Calculated properties

compound	system	method	remark	ΔE_f at -2% biaxial strain in the (001) plane, lowest-energy defect orientation, q = +1, E_F = E_VBM [meV]
silicon (Si)	substitutional S atom adjacent to O at an interstitial site, in its lowest form at each charge	HSE06	a charge isn't stable at this strain	242